Simulation summary

We ran ωB97X-D3(BJ) on gaseous BCl2(OEt)⁺ (doublet, cation of: dichloro(ethoxy)borane) and found that its stockholder (Hirshfeld) charge on B is 0.26 e, its Hirshfeld partial charge on each chlorine atom is 0.09 e, its Hirshfeld fragment charge of the ethoxido ligand is 0.55 e, its Hirshfeld spin population on the B atom is 0.01, its spin population (Hirshfeld) of each chlorine atom is 0.06 and its Hirshfeld spin population on the ethoxy ligand is 0.88.
When gaseous BH3(py) (name: trihydrido(pyridine)boron) is calculated with ωB97X-D3(BJ), the stockholder (Hirshfeld) charge on B is -0.09 e, the partial charge (Hirshfeld) per terminal H on the central B is -0.10 e and the Hirshfeld charge on the pyridine ligand is 0.40 e.
We ran ωB97X-D3(BJ) on gaseous BCl3(NCMe) (name: (acetonitrile)trichloroboron) and found that its stockholder (Hirshfeld) charge on B is 0.10 e, its Hirshfeld partial charge on each chlorine atom is -0.16 e and its Hirshfeld charge on the acetonitrile ligand is 0.39 e.
When gaseous BMe(NH2)⁺ (singlet, cation of: amido(methyl)boron) is calculated with ωB97X-D3(BJ), the stockholder (Hirshfeld) charge on B is 0.51 e, the total Hirshfeld charge of the methyl group is 0.22 e and the net Hirshfeld charge on the amido (NH2) group is 0.27 e.
We ran ωB97X-D3(BJ) on gaseous BCl2(OH2) (name: aquadichloroboron) and found that its stockholder (Hirshfeld) charge on B is -0.01 e, its Hirshfeld partial charge on each chlorine atom is -0.16 e, its Hirshfeld charge on the aqua ligand is 0.34 e, its Hirshfeld spin population on the B atom is 0.70, its spin population (Hirshfeld) of each chlorine atom is 0.11 and its Hirshfeld spin population on the aqua ligand is 0.07.
We ran ωB97X-D3(BJ) on gaseous BCl2(PH3) (name: dichloro(phosphine)boron) and found that its stockholder (Hirshfeld) charge on B is -0.05 e, its Hirshfeld partial charge on each chlorine atom is -0.13 e, its Hirshfeld charge of the phosphine ligand is 0.30 e, its Hirshfeld spin population on the B atom is 0.43, its spin population (Hirshfeld) of each chlorine atom is 0.11 and its Hirshfeld spin population on the PH₃ ligand is 0.36.
When gaseous BF3(NH3)⁺ (doublet, in loosely held pieces, cation of: amminetrifluoroboron) is calculated with ωB97X-D3(BJ), the stockholder (Hirshfeld) charge on B is 0.47 e, the least positive Hirshfeld partial charge among the fluorine atoms is -0.13 e, the highest net charge on an individual fluorine atom from Hirshfeld population analysis is -0.11 e, the Hirshfeld spin population on the B atom is 0.00 and the spin population (Hirshfeld) of each fluorine atom is 0.00.
We ran ωB97X-D3(BJ) on gaseous B(allyl)Cl2⁻ (doublet, anion of: (allyl)dichloroborane) and found that its stockholder (Hirshfeld) charge on B is 0.03 e, its Hirshfeld partial charge on the allyl moiety is -0.48 e, its least positive Hirshfeld partial charge among the chlorine atoms is -0.28 e, its highest net charge on an individual chlorine atom from Hirshfeld population analysis is -0.26 e, its Hirshfeld spin population on the B atom is 0.05 and its Hirshfeld spin population on the allyl ligand is 0.92.
We ran ωB97X-D3(BJ) on gaseous BCl3(NHMe2)⁻ (doublet, in loosely held pieces, anion of: trichloro(dimethylamine)boron) (remark: the ion is at best metastable) and found that its stockholder (Hirshfeld) charge on B is -0.08 e, its Hirshfeld partial charge on each chlorine atom is -0.26 e, its Hirshfeld spin population on the B atom is 0.58 and its spin population (Hirshfeld) of each chlorine atom is 0.11.
When gaseous BBrI2 (name: bromodiiodoborane) is calculated with ωB97X-D3(BJ), the stockholder (Hirshfeld) charge on B is 0.04 e, the stockholder (Hirshfeld) charge on Br is -0.03 e and the Hirshfeld partial charge on each iodine atom is -0.01 e.
We ran ωB97X-D3(BJ) on gaseous B(SH) (name: (sulfanyl)boron) and found that its stockholder (Hirshfeld) charge on B is -0.05 e and its net Hirshfeld charge on the hydrosulfide ligand is 0.05 e.
We ran ωB97X-D3(BJ) on gaseous BCl2(dmae) (name: dichloro(2-dimethylaminoethoxy)borane) and found that its stockholder (Hirshfeld) charge on B is 0.12 e, its least positive Hirshfeld partial charge among the chlorine atoms is -0.19 e, its highest net charge on an individual chlorine atom from Hirshfeld population analysis is -0.16 e and its Hirshfeld charge on the 2-dimethylaminoethoxo ligand is 0.22 e.
We ran ωB97X-D3(BJ) on gaseous BF3⁻ (doublet, anion of: boron trifluoride) (remark: the ion is at best metastable) and found that its stockholder (Hirshfeld) charge on B is -0.14 e, its Hirshfeld partial charge on each fluorine atom is -0.29 e, its Hirshfeld spin population on the B atom is 0.78 and its spin population (Hirshfeld) of each fluorine atom is 0.07.
We ran ωB97X-D3(BJ) on gaseous BH3(CO)⁺ (doublet, rearranged, cation of: carbonyltrihydridoboron) and found that its stockholder (Hirshfeld) charge on B is 0.22 e, its least positive Hirshfeld partial charge among the hydrogen atoms is 0.03 e, its highest net charge on an individual hydrogen atom from Hirshfeld population analysis is 0.17 e, its Hirshfeld spin population on the B atom is 0.51, its lowest spin population on an individual hydrogen atom from Hirshfeld analysis is 0.02 and its highest H Hirshfeld spin population is 0.12.
We ran ωB97X-D3(BJ) on gaseous BCl2(Me-amd) (name: dichloro(N,N'-dimethylacetamidinato)borane) and found that its stockholder (Hirshfeld) charge on B is 0.12 e, its Hirshfeld partial charge on each chlorine atom is -0.18 e and its Hirshfeld charge on the N,N'-dimethylacetamidinato ligand is 0.24 e.
When gaseous BH2(OiPr)⁺ (doublet, cation of: isopropoxyborane) is calculated with ωB97X-D3(BJ), the stockholder (Hirshfeld) charge on B is 0.35 e, the partial charge (Hirshfeld) per terminal H on the central B is 0.08 e, the Hirshfeld charge on the isopropoxide ligand is 0.50 e, the Hirshfeld spin population on the B atom is 0.11, the Hirshfeld atomic spin population of each lone hydrogen atom on the central boron is 0.15 and the Hirshfeld spin on the isopropoxo ligand is 0.57.